First-principles data

According to HSE06 hybrid DFT, a (10-10)-oriented surface of Mn2Fe3Al4 intermetallic (P-3m1, no. 164) (3.5 Å thick layer) has a net magnetic moment of 1.84 μB per atom.
According to GAM, a (10-11)-oriented surface of CoPd intermetallic (R-3m, no. 166) (9.1 Å thick layer) has a net magnetic moment of 1.09 μB per atom.
At the r²SCAN+rVV10 level, Ru2Ni3Cu2 intermetallic (R-3m, no. 166) shows a net magnetic moment of 0.30 μB per atom.
According to v2-sregTM, the manganese tin sulfide Mn2SnS6 (C2/m, no. 12) has a net magnetic moment of 0.67 μB per atom.
According to rVV10, a (100)-oriented surface of uranium rhodium germanide URh2Ge2 (P4/nmm, no. 129) (4.1 Å thick layer) (remark: not the ground state) has a net magnetic moment of 0.36 μB per atom.
At the DFT (PBEsol) level, Hf3ZrRu4Co16 (P-43m) shows a net magnetic moment of 1.05 μB per atom.
At the HSE06 hybrid DFT level, a (101)-cut slab of Sr3Co2O4Cl2 (film thickness ~8 Å) shows a net magnetic moment of 0.36 μB per atom.
At the WC level, the ferric oxide(10-11) surface (R-3c, no. 167) (7.8 Å thick layer) shows a net magnetic moment of 0.78 μB per atom.
At the r2SCAN meta-GGA level, a (110)-oriented surface of Pt2Ni3 intermetallic (I4/mmm, no. 139) (7.6 Å thick layer) (remark: doubtful) shows a net magnetic moment of 0.62 μB per atom.
At the HSE06 hybrid DFT level, a (10-10)-oriented surface of CoPt5 intermetallic (P-62m, no. 189) (8.2 Å thick layer) shows a net magnetic moment of 0.86 μB per atom.
At the r2SCAN meta-GGA level, Fe2Co5NiPd4 intermetallic (Cm, no. 8) shows a net magnetic moment of 1.47 μB per atom.
At the r2SCAN meta-GGA level, the γ-nickel(111) surface (14.0 Å thick layer) shows a net magnetic moment of 0.75 μB per atom.
According to vdW-DF-cx, CsK2Cr3Te6 (C2/m) has a net magnetic moment of 0.75 μB per atom.
At the mBEEF level, a (001) film of Co2Pt (about 11 Å thick, with Fe for the outermost Co) shows a net magnetic moment of 1.59 μB per atom.
At the r2SCAN meta-GGA level, the YScMn2CSi2(010) surface (Cm, no. 8) (5.5 Å thick layer) shows a net magnetic moment of 0.84 μB per atom.
At the r2SCAN meta-GGA level, the γ′-trinickel aluminide(311) surface (Pm-3m, no. 221) (5.3 Å thick layer) shows a net magnetic moment of 0.30 μB per atom.
According to DFT (PBEsol), Ti2MnFe intermetallic (P4/mmm, no. 123) has a net magnetic moment of 0.13 μB per atom.
According to DFT (PBEsol), a (110)-oriented surface of VRuIrGa intermetallic (F-43m, no. 216) (8.5 Å thick layer) has a net magnetic moment of 0.00 μB per atom.
At the DFT-LDA level, the (100) surface of UIrSi3 (I4mm) (6.2 Å film) shows a net magnetic moment of 0.41 μB per atom.
According to HSE06 hybrid DFT, a (001) film of Pd2Ni (about 12 Å thick ({110} on the underlying cubic axes), with Pt for the outermost Pd) has a net magnetic moment of 0.67 μB per atom.
According to r2SCAN meta-GGA, a (11-20)-oriented surface of IrCo intermetallic (P-6m2, no. 187) (5.3 Å thick layer) has a net magnetic moment of 1.35 μB per atom.
According to HSEsol, ordered Ta2Mo0.5W0.5O6 (C2/m, no. 12) has a net magnetic moment of 0.22 μB per atom.
According to LDA+SOC, PaCl4 (I41/amd) has a net magnetic moment of 0.08 μB per atom.
According to r2SCAN meta-GGA, a (110)-oriented surface of Hf4CoAg intermetallic (P4/mmm, no. 123) (6.7 Å thick layer) has a net magnetic moment of 0.26 μB per atom.